DFT results

Formula & Space group & Method & G_VRH [GPa] & Hill-averaged Young's modulus [GPa] & c11 [GPa] & c12 [GPa] & c13 [GPa] & c33 [GPa] \\
\hline
NbTiN₂ & P6̄m2, No. 187 & PET-OMAD-S (machine-learned potential) & 145.4 & 370.3 & 491.3 & 169.9 & 157.2 & 503.3 \\